Computed values

## amorphous In-Ga-Zn oxide (In:Ga:Zn = 4:2:3), O atom (bonded to 1 In, 1 Ga and 1 Zn; 3.48 Å from the defect) at an O vacancy holding one H (charge -1; as H on metal; the missing O was bonded to 2 In and 1 Ga; nearest metals In at 1.9 Å, In at 2.1 Å, Ga at 2.9 Å, In at 3.1 Å and Ga at 3.2 Å)
LAK on r²SCAN geometries results
remark: such values missed their lab check; a learned potential made the glass; it may ionize in a larger cell; metals trap two of the electrons, and in HSE06 such forms are almost never as stable as charge +1; includes a lasting rearrangement of the glass
oxygen-17 quadrupolar coupling C_Q: 3.91 MHz